The reaction [C4H9S]* + Ru(tmm)(CO)3 → [C4H9S]Ru(tmm)(CO)2* + CO (Ru(tmm)(CO)3 = tricarbonyl(trimethylenemethane)ruthenium) at a full inhibitor layer of butanethiol (bound by BuSH + OH* → C4H9S* + H2O; 5.8 per nm²), less one molecule per cell, on hydroxyl-covered hexagonal La₂O₃(0001) (OH coverage 10.0 nm⁻²) (simulation cell cross-section 1.20 nm²) was studied in optB88-vdW//r2SCAN+rVV10 (remark: not checked against measurements; a higher saddle may lie on the way; a spectator ligand has slipped on or left its metal; an unconfirmed saddle; other bonds change too; the slab has a lower form; the surface has many forms, and lower ones may exist), where its ΔE_TS (vs. separated reactants) equals 2.44 eV and its energy barrier with respect to the adsorbed state equals 3.29 eV.
H2O adsorbed on a full inhibitor layer of butanoic acid (bound by nPrCOOH + NH2* → C4H7O2* + NH3; 4.3 per nm²) on amorphous Si₃N₄ with surface densities of 4.3 NH₂ and 4.3 NH per nm² (simulation cell cross-section 1.16 nm²) was studied in transition-state theory on HSE06-D3(BJ)//r2SCAN+rVV10 (remark: r2SCAN+rVV10 missed its lab check on layers' densities and losses; one patch of a glass that a learned potential made; the slab has a lower form), where its activation energy for molecular desorption from the Arrhenius equation at 250 °C equals 0.54 eV, its log10 of the molecular desorption rate constant in s⁻¹ at 150 °C equals 9.5, its log10 of the molecular desorption rate constant in s⁻¹ at 250 °C equals 10.7, its log10 of the molecular desorption rate constant in s⁻¹ at 350 °C equals 11.5 and its log10 of the molecular desorption rate constant in s⁻¹ at 450 °C equals 12.1.
The reaction C4H11O3Si* + H2 → Si(nBu)(OH)3 + H* at a full inhibitor layer of butyltrihydroxysilane (bound by Si(nBu)(OH)3 → SiC4H11O3* + H*; 2.8 per nm²) on methylated amorphous SiO2 (a model of SiOCH), with 2.8 Si-CH3 and 1.4 OH per nm² (1.45 nm² cell, gas at 10 Pa) was studied in transition-state theory on ωB97M-V//r2SCAN+rVV10 (remark: r2SCAN+rVV10 missed its lab check on layers' densities and losses; one patch of a glass that a learned potential made; the slab may have a lower form), where its log10 of the net rate per site in s⁻¹ at 150 °C, for this reaction in the absence of competing ones equals -28.8, its log10 of the net rate per site in s⁻¹ at 250 °C, for this reaction in the absence of competing ones equals -22.8, its log10 of the net rate per site in s⁻¹ at 350 °C, for this reaction in the absence of competing ones equals -18.7 and its log10 of the net rate per site in s⁻¹ at 450 °C, for this reaction in the absence of competing ones equals -15.7.
The reaction Ru(dmbd)(CO)3 → RuC9H10O3* (in which its C bonds to the surface's O; Ru(dmbd)(CO)3 = tricarbonyl(2,3-dimethylbutadiene)ruthenium) on amorphous InGaZnO4 with 6.9 OH per nm² (1.16 nm² cell) was studied in optB88-vdW//r2SCAN+rVV10 (remark: not checked against measurements; one patch of a glass that a learned potential made; the slab has a lower form), where its reaction energy with the products still adsorbed, referenced to the separated reactants equals -0.64 eV.
Within rev-vdW-DF2//r2SCAN+rVV10, the reaction Mo(CO)6 → Mo(CO)5* + CO* at a full inhibitor layer of pivalic acid (bound by tBuCOOH → C5H9O2* + ½ H2; 3.9 per nm²), less one molecule per cell, on bare TiN(100) (1.78 nm² cell) (remark: not checked against measurements; its electronic state is in doubt) is found to have an energy barrier with respect to the adsorbed state of 3.05 eV and a reaction energy with the products still adsorbed, referenced to the separated reactants of 0.38 eV.
The reaction Ru(dmbd)(CO)3 → C9H9O3Ru* + H* (by C-H scission, on the surface's metal atoms; Ru(dmbd)(CO)3 = tricarbonyl(2,3-dimethylbutadiene)ruthenium) on bare cubic TaN(100), distorted (1.54 nm² cell, gas at 10 Pa) was studied in transition-state theory on rev-vdW-DF2//r2SCAN+rVV10 (remark: this method missed its lab check on sticking probabilities; a structure isn't fully relaxed; its electronic state is in doubt; other bonds change too; the ideal slab's distortion is peculiar to this cell; with estimated vibrations), where its log10 of the rate constant of the reverse reaction in s⁻¹ at 250 °C equals 4.6 and its log10 of the reaction probability per surface collision at 250 °C equals 0.0.
The reaction RuCp2 → Ru(C5H5)* + C5H5* (RuCp2 = bis(cyclopentadienyl)ruthenium) on bare a-Al₂O₃ (1.11 nm² periodic slab, gas held at 10 Pa) was studied in transition-state theory on HSE06-D3(BJ)//r2SCAN+rVV10 (remark: r2SCAN+rVV10 missed its lab check on sticking probabilities; a lower path may exist; includes a rearrangement of the surface; one patch of a glass that a learned potential made), where its activation energy of the reaction from the adsorbed state, from the local Arrhenius slope at 250 °C equals 2.61 eV, its decadic logarithm of the rate coefficient in s⁻¹ for reaction out of the adsorbed state at 250 °C equals -11.1 and its log10 of forward reaction events per site per second at 250 °C, disregarding the reverse reaction equals -13.1.
Within r2SCAN+rVV10, the reaction C8H18O3P* + H2O → OctPO3H2 + OH* at a full inhibitor layer of octylphosphonic acid (bound by OctPO3H2 → PC8H18O3* + ½ H2; 5.4 per nm²) on bare Cu(111) (1.48 nm² cell) (remark: this method missed its lab check on layers' densities and losses; a higher saddle may lie on the way; an unconfirmed saddle; other bonds change too) is found to have a ΔE_TS (vs. separated reactants) of 0.41 eV.
(dimethylamino)dimethyl(octyl)silane adsorbed on amorphous HfO2 with 6.7 OH per nm² (2.39 nm² cell) was studied in rev-vdW-DF2//r2SCAN+rVV10 (remark: not checked against measurements; includes a rearrangement of the surface; one patch of a glass that a learned potential made), where its E_ads of the molecule (negative = bound) equals -1.54 eV.
The reaction MoF6 → MoF5* + F* at a full inhibitor layer of (dimethylamino)trimethylsilane (bound by SiMe3(NMe2) → SiC5H14N* + ½ H2; 2.0 per nm²) on clean (110) surface of tungsten (simulation cell cross-section 1.48 nm²) was studied in r2SCAN+rVV10 (remark: not checked against measurements; an unconfirmed saddle; the inhibitors move aside, over an unknown barrier), where its ΔE_TS (vs. separated reactants) equals -3.72 eV and its TS energy on the inhibited surface relative to that on the uninhibited surface, each at its best site equals -0.48 eV.
Within transition-state theory on r2SCAN+rVV10, the reaction Ru(Et-chd)* + H2 → Ru(H2)* + Et-chd (with the co-reactant's H-H bond parted) on amorphous Ta2O5 with 4.7 OH per nm², carrying the product of Ru(PhEt)(Et-chd) → RuC8H12* + C8H10* (and then C8H10 leaves to the gas) (1.27 nm² periodic slab, gas held at 10 Pa) (remark: not checked against measurements; a barrierless path may exist; a higher saddle may lie on the way; a lower path may exist; includes a rearrangement of the surface; one patch of a glass that a learned potential made; the precursor's own reaction is doubtful; the slab has a lower form) is found to have an activation energy of the reaction from the adsorbed state, from the local Arrhenius slope at 250 °C of 1.30 eV, a log10 of the attempt frequency for reaction from the adsorbed state in s⁻¹ at 250 °C of 13.3 and a decadic logarithm of the rate coefficient in s⁻¹ for reaction out of the adsorbed state at 250 °C of 0.8.
The reaction Mo(C6H6)2 → Mo(C6H6)* + C6H6 on amorphous MoO₃ with an OH density of 4.1 nm⁻², as a model of native Mo oxide (1.46 nm² periodic slab, gas held at 10 Pa) was studied in transition-state theory on rev-vdW-DF2//r2SCAN+rVV10 (remark: this method missed its lab check on sticking probabilities; a higher saddle may lie on the way; a lower path may exist; a structure isn't fully relaxed; from a constrained structure, not a true saddle; its electronic state is in doubt; one patch of a glass that a learned potential made; other bonds change too; the path was followed in a higher electronic state; with estimated vibrations), where its log10 of the net rate per site in s⁻¹ at 150 °C, for this reaction in the absence of competing ones equals 3.6, its log10 of the net rate per site in s⁻¹ at 250 °C, for this reaction in the absence of competing ones equals 4.2, its log10 of the net rate per site in s⁻¹ at 350 °C, for this reaction in the absence of competing ones equals 4.1 and its log10 of the net rate per site in s⁻¹ at 450 °C, for this reaction in the absence of competing ones equals 4.1.
The reaction C2H5O* + H2O → EtOH + OH* at a full inhibitor layer of ethanol (bound by EtOH → C2H5O* + ½ H2; 5.4 per nm²) on clean (0001) surface of cobalt (1.47 nm² periodic slab, gas held at 10 Pa) was studied in transition-state theory on r2SCAN+rVV10 (remark: this method missed its lab check on layers' densities and losses; includes a rearrangement of the surface; the top comes before the co-reactant splits), where its activation energy of the reaction from the adsorbed state, from the local Arrhenius slope at 250 °C equals 0.19 eV, its log10 of the attempt frequency for reaction from the adsorbed state in s⁻¹ at 250 °C equals 12.8 and its decadic logarithm of the rate coefficient in s⁻¹ for reaction out of the adsorbed state at 250 °C equals 11.0.
The reaction O-H* + RuO4 → O-RuO3(OH)* on hydroxylated rutile SnO₂(110), with 4.7 terminal OH and 4.7 bridging OH per nm² (1.29 nm² periodic slab, gas held at 10 Pa) was studied in transition-state theory on HSE06-D3(BJ)//r2SCAN+rVV10 (remark: r2SCAN+rVV10 missed its lab check on sticking probabilities; includes a surface proton's move; sensitive to the slab's thickness; the product can fall back, so it assumes a further step that takes 1 s; the product is barely a minimum), where its log10 of the net rate per site in s⁻¹ at 150 °C, for this reaction in the absence of competing ones equals -22.2, its log10 of the net rate per site in s⁻¹ at 250 °C, for this reaction in the absence of competing ones equals -20.5, its log10 of the net rate per site in s⁻¹ at 350 °C, for this reaction in the absence of competing ones equals -19.3 and its log10 of the net rate per site in s⁻¹ at 450 °C, for this reaction in the absence of competing ones equals -18.4.
Within transition-state theory on optB88-vdW//r2SCAN+rVV10, the reaction C3H9Si* → CH3* + C2H6Si* at a full inhibitor layer of (dimethylamino)trimethylsilane (bound by SiMe3(NMe2) → SiC3H9* + C2H6N*; 1.3 per nm²) on clean TiSi₂(001) with the C54 structure (simulation cell cross-section 1.57 nm²) (remark: r2SCAN+rVV10 missed its lab check on layers' densities and losses; faster ways of decomposing weren't searched; the product can fall back, so it assumes a further step that takes 1 s; the products may lie far above their lowest places; the slab has a lower form; with estimated vibrations) is found to have a log10 of the net rate per site in s⁻¹ at 150 °C, for this reaction in the absence of competing ones of -5.7, a log10 of the net rate per site in s⁻¹ at 250 °C, for this reaction in the absence of competing ones of -4.6, a log10 of the net rate per site in s⁻¹ at 350 °C, for this reaction in the absence of competing ones of -3.8 and a log10 of the net rate per site in s⁻¹ at 450 °C, for this reaction in the absence of competing ones of -3.3.
The reaction [C4H9S]* + MoCl5 → Cl* + [C4H9S]MoCl4 at a full inhibitor layer of butanethiol (bound by BuSH → C4H9S* + H*; 4.4 per nm²) on bare Pnma-NiSi(010) (b < a, c) (simulation cell cross-section 1.13 nm²) was studied in optB88-vdW//r2SCAN+rVV10 (remark: not checked against measurements; other bonds change too; the slab has a lower form), where its reaction energy with the products still adsorbed, referenced to the separated reactants equals -1.25 eV and its reaction energy including product desorption, relative to the separated reactants equals 0.37 eV.
H2 adsorbed on a full inhibitor layer of bis(dimethylamino)dimethylsilane (bound by SiMe2(NMe2)2 + H* → SiC4H12N* + C2H7N; 1.9 per nm²) on Ru(0001) surface covered by disordered RuO₂ with 3.8 OH/nm² (Ru native-oxide model) (simulation cell cross-section 1.57 nm²) was studied in RPBE//r2SCAN+rVV10 (remark: r2SCAN+rVV10 missed its lab check on layers' densities and losses; its electronic state is in doubt; one patch of a glass that a learned potential made; the reference surface relaxed to a lower form), where its E_ads of the molecule (negative = bound) equals 0.05 eV.
H2 adsorbed on Si(100)-(2×1), with one H on each dimer atom, carrying the product of MoOF4 → MoOF4* (with new covalent bonds, with further changes of bonds) (1.18 nm² cell) was studied in HSE06-D3(BJ)//r2SCAN+rVV10 (remark: not checked against measurements; the precursor's own reaction is doubtful), where its E_ads of the molecule (negative = bound) equals -0.06 eV.
Within rev-vdW-DF2//r2SCAN+rVV10, the reaction Ru(cymene)(chd·H)* + H2 → RuH(cymene)* + chd·H2 on hydroxylated monoclinic ZrO2(-111), with 4.5 bridging OH per nm², carrying the product of O-H* + Ru(cymene)(chd) → O-Ru(cymene)(chd·H)* (1.33 nm² cell) (remark: not checked against measurements) is found to have a reaction energy with the products still adsorbed, referenced to the separated reactants of 0.57 eV, a reaction energy including product desorption, relative to the separated reactants of 1.47 eV and a gaseous product desorption energy of 0.90 eV.
Within rev-vdW-DF2//r2SCAN+rVV10, tris(acetylacetonato)ruthenium adsorbed on a full inhibitor layer of aniline (bound by aniline → C6H6N* + ½ H2; 1.9 per nm²) on clean (0001) surface of ruthenium (simulation cell cross-section 1.57 nm²) (remark: not checked against measurements; it binds more strongly between the inhibitors) is found to have an E_ads of the molecule (negative = bound) of -0.88 eV.
The reaction Ru(cymene)(chd) → Ru(cymene)* + chd* (Ru(cymene)(chd) = (1,3-cyclohexadiene)(p-cymene)ruthenium) on clean (110) surface of molybdenum (simulation cell cross-section 1.12 nm²) was studied in rev-vdW-DF2//r2SCAN+rVV10 (remark: r2SCAN+rVV10 missed its lab check on barriers; a higher saddle may lie on the way; crowded by its periodic images; the adsorbed molecule has a nearly broken bond), where its energy barrier with respect to the adsorbed state equals 1.98 eV.
The reaction Hf(NMe2)4 → C8H23HfN4* + H* (by C-H scission; Hf(NMe2)4 = tetrakis(dimethylamido)hafnium) on clean (111) surface of rhodium (simulation cell cross-section 0.99 nm²) was studied in r2SCAN+rVV10 (remark: crowded by its periodic images; r2SCAN+rVV10's magnetism here may be an artefact), where its net Bader charge of the reacting Rh atom at the TS equals 0.02 e, its net Bader charge of the reacting C atom at the TS equals 0.26 e and its net Bader charge of the reacting H atom at the TS equals 0.02 e.
Within transition-state theory on optB88-vdW//r2SCAN+rVV10, H2 adsorbed on amorphous WO3 with 4.1 OH per nm² (a model of tungsten's native oxide), carrying the product of O-H* + Ru(EtCp)(dmpd) → O-Ru(EtCp)* + Hdmpd (simulation cell cross-section 1.46 nm²) (remark: not checked against measurements; one patch of a glass that a learned potential made; the precursor's own reaction is doubtful) is found to have an activation energy for molecular desorption from the Arrhenius equation at 250 °C of 0.26 eV, a log10 of the molecular desorption rate constant in s⁻¹ at 150 °C of 12.3 and a log10 of the molecular desorption rate constant in s⁻¹ at 250 °C of 12.9.
The reaction Ru(EtCp)* + H2 → RuH(EtCp)* + H* (with that H on an atom that held the fragment) on Cu2O(100) with 5.6 bridging OH per nm² (a model of copper's native oxide), carrying the product of O-H* + Ru(EtCp)(NC4H4) → O-Ru(EtCp)* + pyrrole (simulation cell cross-section 1.43 nm²) was studied in HSE06-D3(BJ)//r2SCAN+rVV10 (remark: not checked against measurements; a lower path may exist; the precursor's own reaction is doubtful), where its energy barrier with respect to the adsorbed state equals 0.79 eV and its ΔE_TS (vs. separated reactants) equals 0.65 eV.